Simulation summary

Compound & Space group & System & Functional & Remark & Result \\
\hline
Ge & - & bismuth on a lattice site complexed with phosphorus on a lattice site, minimum-energy configuration at every charge state & DFT (r2SCAN) & - & Ω$_{rel}$ at q = 0 12.8 Å3; rate of change of formation energy with (001) in-plane biaxial tensile strain at charge 0 -75 meV/%; strain sensitivity of the defect formation energy under [110] uniaxial tensile stress, signed minimum over orientations (q = 0) -60 meV/%; highest slope of formation energy vs. tensile strain among defect orientations, uniaxial stress along [110], charge 0 -13 meV/% \\
a-InGaO (In:Ga = 1:5) & - & O atom (bonded to 1 In and 2 Ga at 1.90 to 2.26 Å), defect-free quenched configuration #4 & HSE06 on r²SCAN geometries & such values missed their lab check; a learned potential made the glass & nuclear quadrupole coupling constant C_Q of ¹⁷O 1.92 MHz \\
bare Al(111) slab & - & Cl atom (bonded to Al of the surface; one of 2 alike) of the adsorbed product of the step SiH2Cl* → SiH2* + Cl* (earlier: SiH2Cl2 dissociates at its bond to Cl), surface coverage 0.91 nm⁻² & RPBE ΔSCF on r²SCAN+rVV10 geometries & not checked against measurements; the product may have lower forms & Cl 2p3/2 BE shift (after adding the work function of the surface without adsorbates, reference: Cl attached to Si in SiH$_{2}$Cl$_{2}$ vapor) -4.31 eV \\
wurtzite GaN & P63mc & Ca on Ga's site next to Si on Ga's site, in its lowest form at each charge & hybrid DFT (HSE06) & not checked against measurements & CTL (+1/0) referenced to the valence band edge, cell volume changed hydrostatically by -1.5% 0.213 eV; CTL (+1/0) referenced to the valence band edge, cell volume changed hydrostatically by +1.5% 0.230 eV; thermodynamic transition level ε(+1/0) relative to the valence band maximum under -2% biaxial strain in the (001) plane 0.156 eV; thermodynamic transition level ε(+1/0) relative to the valence band maximum under +2% biaxial strain in the (001) plane 0.146 eV; defect level E(+1/0) − E$_{v}$ in the most stable orientation, uniaxially stressed along [100] to -1% strain 0.179 eV; defect level E(+1/0) − E$_{v}$ in the most stable orientation, uniaxially stressed along [100] to +1% strain 0.197 eV \\
RuO$_{2}$(110) at zero adsorbate coverage & - & etch step *Ru + *OH + HF(g) → *Ru-F + H2O(g) (HF turning OH into H2O; once the site has reacted with 1 HF), in-plane supercell area: 1.18 nm2 & rev-vdW-DF2//r²SCAN+rVV10 & not checked against measurements; a better way to the gas may need less; its electronic state is in doubt; r2SCAN+rVV10's magnetism here may be an artefact & ΔE$_{des}$ of the gaseous product 2.21 eV \\
InP(110) surface carrying 2.7 adsorbed chlorine atoms per nm², with no adsorbates beforehand & - & reaction 1/2 Cl2(g) → Cl(surface), in-plane supercell area: 1.47 nm2 & rev-vdW-DF2//r²SCAN+rVV10 & r2SCAN+rVV10 missed its lab check on metals; a rebuilt layer, which a real surface needn't reach & cumulative average reaction energy up to this coverage, starting from zero -1.88 eV; mean energy of reaction for raising the coverage from 1.4 per nm² to this value -2.06 eV \\
a-InGaO (In:Ga = 2:1) & - & Ga atom (bonded to 5 O; 3.47 Å from the defect) at an O vacancy (charge +2; the missing O was bonded to 2 In and 1 Ga; nearest metals Ga at 2.6 Å, In at 2.6 Å, In at 2.8 Å, In at 3.2 Å and In at 3.4 Å) & LAK on r²SCAN geometries & such values missed their lab check; a learned potential made the glass; includes a lasting rearrangement of the glass & gallium-71 quadrupolar coupling C_Q -13.7 MHz \\
monoclinic ZrO$_{2}$ & - & aluminum-for-zirconium substitution complexed with a chlorine-for-oxygen substitution, charge -1, spin 1/2, on the O site with 3 Zr at a mean 2.09 Å, about C1 symmetry, nucleus: Zr with 7 O at 2.07 to 2.27 Å, 3.19 Å from the atom with the most spin & PBEsol on HSE06 geometries & hardly checked against measurements for such a metal; much of the isotropic part may be the PAW potential's error; the isotropic part is numerically unsure by about 3 MHz; the orbital term is left out, and may be large; the isotropic part lacks core polarization & ⁹¹Zr isotropic hyperfine coupling constant 24.9 MHz \\
1T-HfS2 & P-3m1 & interstitial Au & hybrid DFT (HSE06) & - & minimum Au–S interatomic distance in charge state +3 2.41 Å; minimum Au–S interatomic distance in charge state +2 2.51 Å; minimum Au–S interatomic distance in charge state +1 2.61 Å \\
heterobilayer of PtSSe atop HfS$_{2}$ obtained from AbC CaB stacking by shifting the upper layer 7/12 of the cell's long diagonal, Se-Pt-S from the bottom & - & bottom-up stacking notation with anions in capitals, lattice-matched by strain, the AbC AbC registry lies at 1/3 & r²SCAN+rVV10 & not checked against measurements & interlayer sliding energy measured from the AbC AbC registry 16.89 meV per unit cell; interlayer spacing d (between the facing atomic planes) 3.217 Å; out-of-plane potential difference (top minus bottom, in vacuum) -703.4 mV \\
bare AlN(10-10) & - & reaction Si2Cl6 → SiCl3* + SiCl3* (dissociative adsorption; SiCl3 = trichlorosilyl), 0.93 nm² cell & r²SCAN+rVV10 & - & Si–N distance for the bond formed in the reaction, in the product 1.69 Å; Si–Al distance for the bond formed in the reaction, in the product 2.69 Å \\
Sb2 Te3 & - & PKA on the Te sublattice, tetradymite structure, 3 bonded Sb neighbours, 140-atom simulation cell, 0 K, lattice from r2SCAN+rVV10, PKA velocity along [0.68 -1 0.32 0.05], misaligned 28° from the nearest bond direction, straight-line closest approach 1.2 Å to the Te atom 4.1 Å downstream, single MD trajectory after a 18.8 eV recoil & RPBE on r²SCAN geometries & not checked against measurements & maximum potential energy along the trajectory relative to the perfect crystal 11.46 eV \\
regular In-O bond in the near-interface region of Al$_{2}$O$_{3}$ on the cation-terminated (001) surface of In$_{0.5}$Ga$_{0.5}$As & - & 0.5 Å into the amorphous Al2O3 from interface 1, the upper cation-terminated (001) face of In0.5Ga0.5As against Al2O3, total charge 0, reaction: among the atoms of In-O + HF, a step that breaks In-O and F-H and forms O-H & RPBE & one path at one site in one model; not checked against measurements & energy of the final state relative to the initial state -1.10 eV \\
amorphous In-Ga-Zn oxide (In:Ga:Zn = 1:4:1) & - & O atom (neighbours Ga at 1.88 Å (which has 3 O), Zn at 1.92 Å (4 O), In at 2.09 Å (5 O); 2.92 Å from the defect) at an O vacancy (charge 0; the missing O was bonded to 3 Ga and 1 Zn; nearest metals Ga at 1.4 Å, Ga at 1.8 Å, Ga at 2.4 Å, Zn at 2.5 Å and Ga at 3.7 Å) & HSE06 on r²SCAN geometries & such values missed their lab check; a learned potential made the glass & nuclear quadrupole coupling constant C_Q of ¹⁷O 5.48 MHz; quadrupole asymmetry parameter η 0.50 \\
N_O near the a-HfO$_{2}$/a-InGa$_{3}$Zn$_{2}$O$_{8}$ interface & - & 4-coordinated site (all Hf) in amorphous HfO$_{2}$, 5.5 Å away from interface 1 & hybrid DFT (HSE06) & one site in one model; a metastable level; this method missed its lab check & 0/-1 trap level above the valence band edge of amorphous InGa$_{3}$Zn$_{2}$O$_{8}$ 2.46 eV; depth of the (0/-1) defect level below the conduction band edge of amorphous InGa$_{3}$Zn$_{2}$O$_{8}$ 0.40 eV; 0/-1 trap level above the valence band edge of amorphous HfO$_{2}$ 1.94 eV; depth of the (0/-1) defect level below the conduction band edge of amorphous HfO$_{2}$ 3.61 eV \\
α-quartz GeO$_{2}$ & P3$_{1}$21 & fluorine-for-oxygen substitution complexed with a silicon-for-germanium substitution, charge 0, spin 1/2, about C1 symmetry, nucleus: Si with 1 F at 1.60 Å and 3 O at 1.60 to 1.62 Å, part of the defect, 3.58 Å from the atom with the most spin & hybrid DFT (HSE06) & this charge is never the stable one; the isotropic part lacks core polarization & ²⁹Si principal hyperfine coupling constant (smallest in magnitude) -2.45 MHz; ²⁹Si hyperfine parameter A$_{2}$ (principal values ordered by magnitude) -2.98 MHz; silicon-29 hyperfine interaction along the principal axis of strongest coupling -3.99 MHz \\